Simulation summary

Task: estimate the PBEsol on rescaled r²SCAN geometries result for interstitial C in Ta [P42/mnm] (under 1 bar each of CH4 and H2, if no compound forms) (remark: the same calculation in r2SCAN missed its lab check on heats of solution; beyond the dilute limit, so only a formal value).
Answer: log₁₀ ceq (dissolved C atoms per host atom, T = 100 °C) 2.4, log₁₀ ceq (dissolved C atoms per host atom, T = 400 °C) 3.5 and log₁₀ ceq (dissolved C atoms per host atom, T = 800 °C) 4.2